Simulation summary

Calculations on substitutional Ta at the Ni site 4.2 Å below the Al/Ni-terminated NiAl(110) surface with rev-vdW-DF2 yield a height of Ta above the clean surface's top atoms of -4.04 Å, a displacement of Ta from the lattice site of 0.12 Å, a distance from Ta to the nearest Al of 2.61 Å, a distance from Ta to the nearest Ni of 2.79 Å, a Bader charge of Ta of -1.11 e and a largest displacement of a host atom of 0.26 Å. With rev-vdW-DF2, we obtain for Ta in place of one Nb atom 3.3 Å below the Si-terminated NbSi2(10-12) surface a height of Ta above the clean surface's top atoms of -3.28 Å, a displacement of Ta from the lattice site of 0.00 Å, a distance from Ta to the nearest Si of 2.61 Å, a Bader charge of Ta of 0.82 e and a largest displacement of a host atom of 0.02 Å. Calculations on substitutional Ta at the Si site 4.4 Å below the Co/Si-terminated CoSi(100) surface with rev-vdW-DF2 yield a height of Ta above the clean surface's top atoms of -4.31 Å, a displacement of Ta from the lattice site of 0.12 Å, a distance from Ta to the nearest Co of 2.43 Å, a distance from Ta to the nearest Si of 2.72 Å, a Bader charge of Ta of 1.15 e and a largest displacement of a host atom of 0.26 Å. With rev-vdW-DF2, we obtain for Si-terminated C54-TiSi$_2$(111) with one Ti atom 1.8 Å below the surface replaced by Ta (cell edges a₀ < b₀ < c₀) (remark: the clean surface is partly reconstructed) a height of Ta above the clean surface's top atoms of -1.79 Å, a displacement of Ta from the lattice site of 0.03 Å, a distance from Ta to the nearest Si of 2.62 Å, a distance from Ta to the nearest Ti of 3.13 Å, a Bader charge of Ta of 0.82 e and a largest displacement of a host atom of 0.05 Å. Calculations on a single tantalum atom substituted into the molybdenum lattice 2.1 Å beneath the (110) face with rev-vdW-DF2 yield a height of Ta above the clean surface's top atoms of -2.13 Å, a displacement of Ta from the lattice site of 0.00 Å, a distance from Ta to the nearest Mo of 2.70 Å, a Bader charge of Ta of 0.57 e and a largest displacement of a host atom of 0.05 Å. Calculations on substitutional Ta on one Si site 2.7 Å below the Si-terminated IrSi(011) surface (unit cell with b < a < c) with rev-vdW-DF2 (remark: a whole plane shifted sideways, so it may depend on the slab's size) yield a height of Ta above the clean surface's top atoms of -2.37 Å, a displacement of Ta from the lattice site of 0.30 Å, a distance from Ta to the nearest Ir of 2.47 Å, a distance from Ta to the nearest Si of 2.93 Å, a Bader charge of Ta of 1.58 e and a largest displacement of a host atom of 0.52 Å. Calculations on a single tantalum atom substituted into the aluminum lattice 2.4 Å beneath the (111) face with rev-vdW-DF2 yield a height of Ta above the clean surface's top atoms of -2.37 Å, a displacement of Ta from the lattice site of 0.02 Å, a distance from Ta to the nearest Al of 2.83 Å, a Bader charge of Ta of -0.54 e and a largest displacement of a host atom of 0.12 Å. With rev-vdW-DF2, we obtain for substitutional Ta on one Si site 5.1 Å below the Si-terminated PtSi(011) surface (unit cell with b < a < c) a height of Ta above the clean surface's top atoms of -5.03 Å, a displacement of Ta from the lattice site of 0.38 Å, a distance from Ta to the nearest Pt of 2.54 Å, a distance from Ta to the nearest Si of 2.85 Å, a Bader charge of Ta of 1.53 e and a largest displacement of a host atom of 0.59 Å. With rev-vdW-DF2, we obtain for Ta in place of one Ir atom 2.3 Å below the Al/Ir-terminated IrAl(110) surface a height of Ta above the clean surface's top atoms of -1.86 Å, a displacement of Ta from the lattice site of 0.48 Å, a distance from Ta to the nearest Ir of 2.52 Å, a distance from Ta to the nearest Al of 2.79 Å, a Bader charge of Ta of 0.99 e and a largest displacement of a host atom of 0.48 Å. Calculations on substitutional Ta at the Ru site 0.2 Å below the Ru/Si-terminated (110) surface of CsCl-type RuSi with rev-vdW-DF2 yield a height of Ta above the clean surface's top atoms of 0.05 Å, a displacement of Ta from the lattice site of 0.22 Å, a distance from Ta to the nearest Si of 2.66 Å, a distance from Ta to the nearest Ru of 2.91 Å, a Bader charge of Ta of 0.94 e and a largest displacement of a host atom of 0.18 Å. Calculations on Ta in place of one Rh atom 2.2 Å below the stepped Rh(211) surface with rev-vdW-DF2 yield a height of Ta above the clean surface's top atoms of -2.14 Å, a displacement of Ta from the lattice site of 0.10 Å, a distance from Ta to the nearest Rh of 2.58 Å, a Bader charge of Ta of 1.48 e and a largest displacement of a host atom of 0.06 Å. Calculations on a single tantalum atom substituted into the palladium lattice 1.9 Å beneath the (100) face with rev-vdW-DF2 yield a height of Ta above the clean surface's top atoms of -1.85 Å, a displacement of Ta from the lattice site of 0.08 Å, a distance from Ta to the nearest Pd of 2.69 Å, a Bader charge of Ta of 1.58 e and a largest displacement of a host atom of 0.05 Å. With rev-vdW-DF2, we obtain for Ta-substituted Ru(0001) (one host atom replaced in the top layer) a height of Ta above the clean surface's top atoms of 0.11 Å, a displacement of Ta from the lattice site of 0.11 Å, a distance from Ta to the nearest Ru of 2.66 Å, a Bader charge of Ta of 1.08 e and a largest displacement of a host atom of 0.04 Å. Calculations on substitutional Ta at the Rh site 0.2 Å below the Al/Rh-terminated RhAl(110) surface with rev-vdW-DF2 yield a height of Ta above the clean surface's top atoms of 0.05 Å, a displacement of Ta from the lattice site of 0.24 Å, a distance from Ta to the nearest Al of 2.73 Å, a distance from Ta to the nearest Rh of 2.81 Å, a Bader charge of Ta of 0.22 e and a largest displacement of a host atom of 0.19 Å. With rev-vdW-DF2, we obtain for the δ-Ni$_2$Si(100) slab in which one Ni atom 3.8 Å below the Ni-terminated surface is replaced by Ta (unit cell with b < a < c) (remark: a whole plane shifted sideways, so it may depend on the slab's size) a height of Ta above the clean surface's top atoms of -3.43 Å, a displacement of Ta from the lattice site of 0.36 Å, a distance from Ta to the nearest Si of 2.50 Å, a distance from Ta to the nearest Ni of 2.58 Å, a Bader charge of Ta of 0.99 e and a largest displacement of a host atom of 0.56 Å. With rev-vdW-DF2, we obtain for Ta-substituted W(100) (one host atom replaced in the top layer) (remark: a whole plane shifted sideways, so it may depend on the slab's size) a height of Ta above the clean surface's top atoms of 0.11 Å, a displacement of Ta from the lattice site of 0.47 Å, a distance from Ta to the nearest W of 2.60 Å, a Bader charge of Ta of 0.47 e and a largest displacement of a host atom of 0.51 Å.